Computed values

V4Cr3 (0 1 0) (Cm), d_slab = 4.3 Å by r²SCAN+rVV10 → workfunction 3.9 eV
RuInO4, (001)-oriented slab, roughly 8 angstroms thick, using the ordered phase's crystallographic axes, outermost oxygen atoms replaced by sulfur by PBEsol → workfunction 5.8 eV